According to ωB97M-V/SMD//B3LYP-D4, the third transition state in the aqueous cleavage of the In-O bond of In(OH)2(H2O)-OGa(OH)2(H2O) (a cluster model of an oxide of In, Ga, Zn or Sn, such as IGZO or ITO) by oxalic acid (3 further explicit waters, etchant at 1 mol/L, a path on which the metal first binds the new group; at this point: In-O breaks) has an In-O WBO (bond to leaving group) of 0.11.